Computed values

| compound | symmetry | case | theory | remark | result |
|---|---|---|---|---|---|
| orthorhombic nickel germanide | Pnma | - | DFT-LDA | - | D(E) averaged from about 0.4 eV below to about 0.4 eV above EF 0.309 states/eV per atom |
| Co3 Fe1 | P4/mmm | neutral Fe-site vacancy (VFe), 32-atom simulation cell | DFT (PBEsol) | - | D(E) averaged from about 0.4 eV below to about 0.4 eV above EF 1.160 states/eV per atom; spin polarization near the Fermi level -49.84 %; net spin magnetisation per cell 56.58 μ_B; largest single-site spin moment (m_max) 2.644 μ_B |
| Ge2 Mn3 Pd3 Si1 | P-62m | - | DFT (PBE) | - | D(E) averaged from about 0.4 eV below to about 0.4 eV above EF 0.429 states/eV per atom; spin polarization near the Fermi level -55.48 %; largest single-site spin moment (m_max) 3.123 μ_B |
| C5 Ge3 Si5 Sn3 | Pm | B-for-C substitution (BC) (site 5 of 5), 10% B-doped | rev-vdW-DF2 | - | D(E) averaged from about 0.4 eV below to about 0.4 eV above EF 0.130 states/eV per atom |
| Ga | Cmce | Pb substituting for Ga, under +2.4% of biaxial strain in the (100) plane, 25% Pb | DFT (PBE) | - | D(E) averaged from about 0.4 eV below to about 0.4 eV above EF 0.371 states/eV per atom |
| MoW2N3 | R32 | Ta substituting for W, 25% Ta | AM05 | - | D(E) averaged from about 0.4 eV below to about 0.4 eV above EF 0.501 states/eV per atom |
| body-centered cubic barium | - | neutral interstitial C (C_i), 32-atom simulation cell | optB88-vdW | - | D(E) averaged from about 0.4 eV below to about 0.4 eV above EF 1.463 states/eV per atom |
| BaCd3O4 | Pm-3m | - | DFT (PBEsol) | doubtful | D(E) averaged from about 0.4 eV below to about 0.4 eV above EF 0.120 states/eV per atom |
| C49 TiSi2 | Cmcm | Ta substituting for Ti, 1 in 10 | DFT (r2SCAN) | - | D(E) averaged from about 0.4 eV below to about 0.4 eV above EF 0.277 states/eV per atom |
| Hf1 N3 Ti1 Zr1 | P3m1 | neutral N self-interstitial (N_i), 24-atom simulation cell, +1.5% equibiaxial strain parallel to (0001) | DFT (PBEsol) | - | D(E) averaged from about 0.4 eV below to about 0.4 eV above EF 0.322 states/eV per atom |
| rhodium | Fm-3m | neutral interstitial He (He_i), 27-atom simulation cell | DFT (r2SCAN) | - | D(E) averaged from about 0.4 eV below to about 0.4 eV above EF 1.333 states/eV per atom |
| Al4 Mo1 Ti1 | P2/m | - | DFT (PBE) | - | D(E) averaged from about 0.4 eV below to about 0.4 eV above EF 0.555 states/eV per atom |